Computed values

ordered W0.5Mo0.5Te2 [Cm], atomically thin sheet, 1 layer
functional: HSE06@PBE
electron affinity: 3.35 eV